## wurtzite aluminum nitride, Mg–Si complex (Mg_Al–Si_Al), charge +1, spin 1/2, about C1 symmetry, nucleus: N with 4 Al at 1.89 to 1.90 Å, 2.91 Å from the atom with the most spin
HSE06 results
smallest-magnitude principal value of the ¹⁴N hyperfine tensor: -0.78 MHz
nitrogen-14 hyperfine interaction tensor eigenvalue with the middle absolute value: -0.81 MHz
largest-magnitude principal component of the nitrogen-14 hyperfine interaction: 9.02 MHz
core-polarization contribution to the ¹⁴N isotropic hyperfine coupling constant: -3.16 MHz